Computed values

Task: estimate the r2SCAN+rVV10 result for the etch step *YF2 + *O + HF(g) + HF(g) → *YF2-F + *O-H + HF(g) (HF splitting its H-F bond over YF2 and O, with a second HF as the proton's relay) on fluorinated bixbyite Y2O3(111) slab with a bridging F surface density of 3.1 nm⁻² (in-plane cell area of 1.94 nm²).
Answer: E_HOMO (slab, before reaction, vs. vacuum) -6.08 eV, position of the slab's lowest empty level prior to reaction, with the vacuum level set to zero -1.84 eV, E_HOMO − E_vac of the slab (after the step, any gaseous product desorbed) -6.40 eV and lowest unoccupied energy level of the slab relative to vacuum after the reaction step and removal of any gaseous product -2.15 eV

Q: What does r2SCAN+rVV10 give for acetylacetone (enol) adsorbed on bare diamond(100), with symmetric dimers (2×1) (associative (non-dissociative) adsorption at 0.99 nm⁻²) (remark: at best metastable, as a reacted form is lower in r2SCAN+rVV10)?
A: The deformation energy of the surface is 2.68 eV, the deformation energy of the adsorbate is 6.13 eV, the adsorbate-surface interaction energy E_int at the adsorbed geometry is -14.00 eV and the change in nonlocal dispersion energy on adsorption is -0.70 eV.

Q: What does r2SCAN ΔSCF on r2SCAN+rVV10 geometries give for a surface Al atom (bonded to 3 O, and to F of the adsorbate; 0.2 Å above the adsorbate-free surface's top heavy atom) beside intact adsorbed CH3F on bare α-Al2O3(0001) (coverage 0.73 per nm²) (remark: its lab check passed, but had no case like this)?
A: The aluminum 2p3/2 core-electron binding energy shift (ΔCEBE) from the same level in the substrate is 0.22 eV, the ΔBE_initial(Al 2p3/2) vs. substrate peak is -0.30 eV and the final-state (screening) contribution to the Al 2p3/2 binding energy shift from the substrate line is 0.52 eV.

Task: estimate the r2SCAN+rVV10 result for the etch step (*Ge)(*Si)(*SiH)GeH + H(g) → (*Ge)(*Si)GeH2 + *SiH• (H• breaking the Ge-Si dimer bond, from the Ge side) on (2×1) Si0.5Ge0.5(100) with one hydrogen atom chemisorbed on each atom of the surface dimers (at a site with one Ge that starts bonded to H at 1.54, Si at 2.40, Si at 2.46 and Ge at 2.44 Å, whose 2.46 Å bond breaks, 1.22 nm² cell) (remark: not checked against measurements; one random arrangement of the alloy).
Answer: ΔE (separated reactants → product) -1.20 eV

Q: What does r²SCAN give for calcium-doped zinc blende ZnS, 25 at.% on the cation sublattice (unstressed, disorder represented by a single Zn36Ca12S48 quasirandom cell) (remark: not checked against measurements)?
A: The lattice constant a is 5.596 Å.

Task: estimate the rev-vdW-DF2 result for NO on iridium(111) with a Me-amd precoverage of 2.5 per nm² (1.61 nm² cell, Me-amd: N,N'-dimethylacetamidinate).
Answer: shortest adsorbate-to-substrate N–Ir bond distance 2.06 Å and N–O bond length in the adsorbate 1.24 Å

Task: estimate the optB88-vdW//rev-vdW-DF2 result for the elementary step SiF3N(CH3)2* → SiF2N(CH3)2* + F* on the Si-terminated (210) surface of HfSi (cell with b < c < a) (remark: not checked against measurements).
Answer: reaction energy for separately adsorbed reactants and products -0.92 eV

Q: What does PBEsol on HSE06 geometries give for Ta replacing Zr in m-ZrO2 (charge 0, spin 1/2, about C1 symmetry, nucleus: Zr with 7 O at 2.06 to 2.27 Å, 3.47 Å from the atom with the most spin)?
A: The integrated spin magnetization in the atom's Voronoi volume is 0.029 electrons.

Q: What does PBEsol at r2SCAN's lattice give for the N–Zn complex (N_O–Zn_i) in ZnO (charge +1, C1 symmetry, local vibrational mode: the 2nd highest of 3 found about its light atoms) (remark: its lab check passed, but had no case like this; may lie within the host's longitudinal optical band)?
A: The ω_harm is 582 1/cm.

Task: estimate the RPBE-D3//r2SCAN+rVV10 result for the Mo(CO)6/AlN(10-10) adsorption system with a bare substrate (associative (non-dissociative) adsorption at 1.08 nm⁻²) (remark: not checked against measurements; a bond of the surface opens).
Answer: adsorption energy, defined as E(adsorbate/surface) − E(surface) − E(free adsorbate) -2.99 eV

Q: What does HSE06 give for tin substituting for tungsten next to one hydrogen adatom in free-standing monolayer 2H-WS2 (remark: the same atoms are lower as another defect; not checked against measurements)?
A: The association energy for neutral pair from neutral constituents (energy released on pairing) is 1.78 eV.

Q: What does harmonic transition-state theory on RPBE//rev-vdW-DF2 give for dissociation of adsorbed SiHCl3 into SiCl3* and H* on the Ni/Si-terminated (111) surface of NiSi at an EtCp precoverage of 1.9 nm⁻² (A = 1.54 nm²) (remark: any barrier to entering the layer is left out; the saddle is mainly another motion than the bond's breaking; may be too fast, as any rise to the separated fragments isn't counted)?
A: The common logarithm of the reaction probability per surface collision from the gas phase at 300 °C, layer blocking not included is -10.0.

Q: What does PBEsol give for the band of the O-H stretch of OH bonded to Si (the higher in wavenumber of 2 such; one mode per cell) at the reacting site after the step O-SiMe3* + Al2Me6 → O-Al2Me5* + SiMe4 (earlier: SiMe3(NMe2) binds at O-H and loses NMe2 as HNMe2) on hydroxylated α-cristobalite SiO2(101) (single silanols, 4.9 OH/nm²) (simulation cell of 1.6 nm²) (remark: the product may have lower forms)?
A: The mean length of the bonds involved in the stretch is 0.970 Å.

Task: estimate the PBE0-D3(BJ)/SMD//B3LYP-D4 result for the aqueous cleavage of the Si-O bond of Si(OH)2-O in the ring Si(OH)2O(SiH2O)3 (a cluster model of SiO2) by two HF (microsolvated by 3 additional H2O, c(preassociated etchant) = 1 mol/L, associative path) (remark: this method missed its lab check; in ωB97M-V/SMD it lies below a neighboring minimum, so is no barrier from that side).
Answer: G(TS2) − G(separated reactants) for H transfer at 25 °C 32.9 kJ mol⁻¹

Q: What does r2SCAN ΔSCF on r2SCAN+rVV10 geometries give for a surface Hf atom (bonded to 6 O, and to N of the adsorbate; 3.2 Å below the adsorbate-free surface's top heavy atom) beside intact adsorbed SiH2(NMe2)2 on amorphous HfO2 with 6.7 OH per nm² (coverage 0.84 per nm²) (remark: its lab check passed, but had no case like this; one small patch, and a learned potential made the glass; its calibration, in a metal, may not carry over; less sure for a transition metal in a compound)?
A: The Hf 4f7/2 BE (vs. E_vac of the adsorbate-free surface, one-point calibration to experiment) is 20.82 eV.

Task: estimate the LAK on r2SCAN geometries result for a Ga atom (bonded to 4 O and 1 H; to 5 O without the defect; 1.87 Å from the defect) at an O vacancy holding two H (charge 0; as two H on metals; the missing O was bonded to 3 In and 1 Ga; nearest metals In at 2.1 Å, Ga at 2.2 Å, In at 2.4 Å, In at 2.4 Å and Ga at 3.7 Å) in non-crystalline In–Ga–Zn oxide with [In]:[Ga]:[Zn] = 3:2:1 (remark: such values missed their lab check; a learned potential made the glass).
Answer: ⁷¹Ga NMR quadrupolar coupling parameter C_Q 19.8 MHz

Q: What does harmonic transition-state theory on rev-vdW-DF2 give for the reaction RhCl(CO)2* + O* → RhCl(CO)* + CO2* on Rh(211) precovered with 7.5 O per nm² (1.07 nm² cell) (remark: this method missed its lab check on clean surfaces' barriers; the layer rearranges into a higher form than its reference, and a lower one may exist; the barrier may be too high, as the path starts above the reactants' lowest state; the barrier may be too low, as DFT didn't follow the whole path; may be too fast, as any rise to the separated fragments isn't counted)?
A: The log10 of the forward reaction rate per site in s⁻¹ at unit coverages and 200 °C is -4.6, the log10 of the forward reaction rate per site in s⁻¹ at unit coverages and 300 °C is -1.4 and the log10 of the forward reaction rate per site in s⁻¹ at unit coverages and 400 °C is 0.8.

Task: estimate the r2SCAN ΔSCF on r2SCAN+rVV10 geometries result for a surface Ta atom (bonded to 9 Ta, and to N of the adsorbate; 0.1 Å above the adsorbate-free surface's top heavy atom; one of 2 alike) beside adsorbed atomic N on bare Ta(110) (coverage 0.81 per nm²).
Answer: EB(Ta 4f7/2) (EF = 0, calibrated to one experimental line) 22.08 eV, tantalum 4f7/2 core-electron binding energy shift (ΔCEBE) from the same level in the substrate 0.52 eV, ΔBE_initial(Ta 4f7/2) vs. substrate peak 0.58 eV and final-state (screening) contribution to the Ta 4f7/2 binding energy shift from the substrate line -0.06 eV

Q: What does LC-ωPBE-D3(BJ)/SMD//B3LYP-D4 give for the oxidation of the Si–Ge bond in the SiGe cluster model Si(GeH3)(OH)2-GeH3 by HO2⁻ in water (2 extra explicit H2O, [etchant] = 1 M, multistep oxidation pathway) (remark: this method missed its lab check)?
A: The relative Gibbs energy of the pre-reactive complex (25 °C, separated reactants as zero) is 0.3 kJ mol⁻¹, the free energy of the adduct intermediate relative to the isolated reactants at 25 °C is 11.3 kJ mol⁻¹, the Gibbs free energy change from the free reactants to the second transition state (Ge–O bond forms as the Si–Ge and O–O bonds break and hydrogen is transferred) at 25 °C is 40.8 kJ mol⁻¹ and the G(product complex) − G(separated reactants) at 25 °C is -463.7 kJ mol⁻¹.

Q: What does LAK on r2SCAN geometries give for an O atom (bonded to 1 In, 1 Ga and 1 Zn; 2.57 Å from the defect) at an O vacancy (charge 0; the missing O was bonded to 1 In, 1 Ga and 1 Zn; nearest metals Zn at 1.5 Å, In at 1.6 Å, Ga at 2.6 Å, Ga at 3.3 Å and In at 3.7 Å) in amorphous InGaZnO4 (cooled at 3 K/ps) (remark: such values missed their lab check; a learned potential made the glass)?
A: The ¹⁷O C_Q is 2.87 MHz.

Q: What does DLPNO-CCSD(T)/CBS//B3LYP-D4 plus ωB97M-V/SMD solvation give for the Si-C bond-breaking step in wet etching of low-k OSG (modeled by the Si(OH)F2-CH3 cluster) by HF plus H3O⁺ in water (microsolvated by 3 additional H2O, c(preassociated etchant) = 1 mol/L, associative path) (remark: this method missed its lab check; the change with temperature is unreliable)?
A: The log10 of the pseudo-first-order Eyring rate constant per bond in s⁻¹ at 80 °C and 1 mol/L preassociated etchant is -11.6.

Task: estimate the r2SCAN+rVV10 with PBEsol's Born charges and ε∞ result for perovskite BaZrO3 with 1 Mg for Ba in 8 formula units (stress-free, space group Amm2, pseudocubic axes a ≤ b ≤ c, single domain at 0 K and fixed strain) (remark: this method missed its lab check; the cell is polar, so this may be a frozen ferroelectric's response).
Answer: lowest principal value of the static dielectric constant κ 30.6, principal static dielectric constant ε2 (ε1 ≤ ε2 ≤ ε3) 33.9 and maximum principal static relative permittivity 34.9

Task: estimate the r2SCAN with half a core hole result for an O atom (neighbours Zn at 1.89 Å (which has 3 O), Zn at 1.98 Å (4 O), Zn at 2.08 Å (4 O), Zn at 2.12 Å (4 O)) in Ga-Zn-O in the amorphous phase (Ga:Zn at. ratio 1:2) (pristine, quenched model 4, 1 eV broadening, energies calibrated against the measured ZnO peak) (remark: such values missed their lab check; a learned potential made the glass).
Answer: O K-edge absorption onset at a cross section of 0.25 Mb 531.62 eV, center of gravity of the O K-edge absorption from 528 to 548 eV 538.93 eV, photon energy of the 1st of 4 absorption maxima at the oxygen K edge 534.2 eV, E_peak (O K-edge XAS, 2nd of 4 peaks) 536.8 eV, photon energy at the 3rd of 4 O K-edge absorption maxima 541.8 eV and O K-edge NEXAFS peak position (4th of 4) 545.8 eV

Task: estimate the HSE06 on r2SCAN geometries result for an O atom (bonded to 1 Ga and 2 Zn; 2.75 Å from the defect) at interstitial H (charge +1; as a hydroxyl; nearest metals Ga at 2.3 Å, Zn at 2.6 Å, Zn at 2.6 Å, Ga at 3.1 Å and Zn at 3.1 Å) in Ga-Zn-O in the amorphous phase (Ga:Zn at. ratio 2:1) (remark: such values missed their lab check; a learned potential made the glass).
Answer: ¹⁷O C_Q -5.56 MHz